{"compound": "AlHf₄N₃", "space_group": "P6₃/mmc", "system": "(0001)-plane biaxial strain: +0.5%", "method": "PBE", "lattice constant a [Å]": 3.212, "lattice constant c [Å]": 24.72, "density [g/cm³]": 11.77, "mean distance to the nearest neighbour [Å]": 2.338, "shortest distance from Al to its first shell of neighbours [Å]": 2.947, "longest distance from Al to its first shell of neighbours [Å]": 3.212}